{"compound": "dissociative ionization of gaseous AlF₂(NH₂) to AlF₂⁺ + NH₂ + 2e⁻ by electron impact", "method": "PBE0-D3(BJ)//ωB97X-D3(BJ)", "remark": "not checked against measurements", "thermochemical threshold at 0 K [eV]": 13.20}